Calculations on zincblende AlAs (F-43m) (+4.5% uniaxial strain along [001]) with r²SCAN yield an energy relative to the unstrained cell of 12.25 meV/atom and a uniaxial stress, positive in tension of 3.997 GPa.
With GGA-PBEsol, we obtain for Ti₂Sn (P6₃/mmc) (+0.5% biaxial strain in the (0001) plane) an energy relative to the unstrained cell of 0.706 meV/atom and a mean in-plane stress, positive in tension of 1.559 GPa.
With Stillinger-Weber (force field), we obtain for HgZnS₂ (P3m1) (-2% biaxial strain in the (0001) plane) an energy relative to the unstrained cell of 7.356 meV/atom and a mean in-plane stress, positive in tension of -2.548 GPa.
Calculations on CoAg₃ (P-6m2) (-1% biaxial strain in the (0001) plane) with EAM (force field) yield an energy relative to the unstrained cell of 2.294 meV/atom and a mean in-plane stress, positive in tension of -2.421 GPa.
With GGA-PBEsol, we obtain for an isolated sheet of Hf₂ZrSnSe₈ (-0.5% biaxial strain in its plane) an energy relative to the unstrained cell of 0.557 meV/atom and a mean in-plane stress, positive in tension of -0.404 N/m.
With SevenNet-0 (machine-learned potential), we obtain for ZnV₂O₆ (C2/m) (+2.4% biaxial strain in the (100) plane, other dimensions held) an energy relative to the unstrained cell of 9.843 meV/atom and a mean in-plane stress, positive in tension of 4.808 GPa.
Calculations on ringwoodite (Mg₂SiO₄) (+2% uniaxial strain along [001], other dimensions held) with rigid-ion Morse (force field) yield an energy relative to the unstrained cell of 3.363 meV/atom and a uniaxial stress, positive in tension of 5.370 GPa.
With PET-OMAD-S (machine-learned potential), we obtain for Ga2AlAs3 (P3m1) (-2.4% biaxial strain in the (10-10) plane) an energy relative to the unstrained cell of 11.13 meV/atom and a mean in-plane stress, positive in tension of -3.322 GPa.
Calculations on Co₇Cu₃ (Amm2) (+2% uniaxial strain along [010]) with PET-OMat-S (machine-learned potential) yield an energy relative to the unstrained cell of 2.777 meV/atom and a uniaxial stress, positive in tension of 3.828 GPa.
With GFN1-xTB (tight binding), we obtain for zinc-blende InAs (F-43m) (-2.4% biaxial strain in the (001) plane, other dimensions held) an energy relative to the unstrained cell of 11.90 meV/atom and a mean in-plane stress, positive in tension of -2.999 GPa.
With Tersoff (force field), we obtain for cubic GaN (+2.4% uniaxial strain along [001]) an energy relative to the unstrained cell of 3.322 meV/atom and a uniaxial stress, positive in tension of 3.971 GPa.
With r²SCAN, we obtain for epsilon-FeSi (P213) (-2% biaxial strain in the (111) plane) an energy relative to the unstrained cell of 15.47 meV/atom and a mean in-plane stress, positive in tension of -11.87 GPa.
With GGA-PBEsol, we obtain for matlockite (PbFCl) (P4/nmm) (-2% biaxial strain in the (100) plane) an energy relative to the unstrained cell of 3.976 meV/atom and a mean in-plane stress, positive in tension of -1.648 GPa.
Calculations on PdIr (R-3m) (+1.2% biaxial strain in the (0001) plane) with PET-OMat-S (machine-learned potential) yield an energy relative to the unstrained cell of 6.032 meV/atom and a mean in-plane stress, positive in tension of 5.255 GPa.
Calculations on CuAu-I GaAlAs₂ (+2% uniaxial strain along [001]) with r²SCAN yield an energy relative to the unstrained cell of 2.450 meV/atom and a uniaxial stress, positive in tension of 1.722 GPa.
Calculations on Si₂GeSn (P-4m2) (-0.5% biaxial strain in the (110) plane) with r²SCAN yield an energy relative to the unstrained cell of 0.560 meV/atom and a mean in-plane stress, positive in tension of -0.686 GPa.